| compound | space group | system | method | result |
|---|---|---|---|---|
| HfTa2C3 | I4/mmm | - | GGA-PBEsol | density of states within about 0.2 eV of the Fermi level 0.286 states/eV per atom; shear modulus (Hill average) 223.7 GPa; Young's modulus (Hill average) 542.6 GPa; elastic constant C11 590.3 GPa; elastic constant C12 232.6 GPa; elastic constant C13 118.8 GPa |
| EuGe2-type CaSi2 | P-3m1 | - | WC | density of states within about 0.2 eV of the Fermi level 0.189 states/eV per atom; mean Fermi velocity 6.528 10⁵ m/s; Drude plasma energy (mean over directions) 3.290 eV; Drude plasma energy (in the basal plane) 3.578 eV; Drude plasma energy (along c) 2.619 eV; resistivity times mean free path, ρλ (mean over directions) 31.96 10⁻¹⁶ Ω m² |
| rock-salt HfC | Fm-3m | - | vdW-DF-cx | density of states within about 0.2 eV of the Fermi level 0.140 states/eV per atom |
| hexagonal close-packed Zr | - | - | r²SCAN | density of states within about 0.2 eV of the Fermi level 0.840 states/eV per atom; Drude plasma energy (mean over directions) 4.032 eV; Drude plasma energy (in the basal plane) 3.907 eV; Drude plasma energy (along c) 4.270 eV; resistivity times mean free path, ρλ (mean over directions) 14.73 10⁻¹⁶ Ω m²; resistivity times mean free path, ρλ (in the basal plane) 16.66 10⁻¹⁶ Ω m² |
| MgCNi3 | Pm-3m | ε_biax = +2% in the (001) plane | GGA-PBE | density of states within about 0.2 eV of the Fermi level 0.883 states/eV per atom; energy relative to the unstrained cell 9.053 meV/atom; mean in-plane stress, positive in tension 6.355 GPa |
| Ti2CO | R-3m | at the lattice parameters of Ti2CN | GGA-PBEsol | density of states within about 0.2 eV of the Fermi level 0.398 states/eV per atom; mean Fermi velocity 5.116 10⁵ m/s; Drude plasma energy (mean over directions) 6.038 eV; Drude plasma energy (in the basal plane) 6.835 eV; Drude plasma energy (along c) 3.993 eV; resistivity times mean free path, ρλ (mean over directions) 8.379 10⁻¹⁶ Ω m² |
| TaIrCo2 | P4/mmm | - | r²SCAN | density of states within about 0.2 eV of the Fermi level 0.605 states/eV per atom; mean Fermi velocity 3.552 10⁵ m/s; Drude plasma energy (mean over directions) 4.452 eV; Drude plasma energy (in the basal plane) 4.290 eV; Drude plasma energy (along c) 4.761 eV; resistivity times mean free path, ρλ (mean over directions) 11.72 10⁻¹⁶ Ω m² |
| IrNi | P-3m1 | - | LDA (VWN) | density of states within about 0.2 eV of the Fermi level 1.523 states/eV per atom; mean Fermi velocity 2.790 10⁵ m/s; largest spin moment on one atom 0.000 μB |
| Li2AuSn | F-43m | - | WC | density of states within about 0.2 eV of the Fermi level 0.251 states/eV per atom; mean Fermi velocity 10.59 10⁵ m/s |
| rock-salt ScAs | Fm-3m | at 5 GPa | r²SCAN | density of states within about 0.2 eV of the Fermi level 0.110 states/eV per atom |
| TiZn3 | Fm-3m | - | WC | density of states within about 0.2 eV of the Fermi level 0.469 states/eV per atom; mean Fermi velocity 3.563 10⁵ m/s |
| Ti2CGa MAX phase | P63/mmc | - | vdW-DF-C09 | density of states within about 0.2 eV of the Fermi level 0.329 states/eV per atom |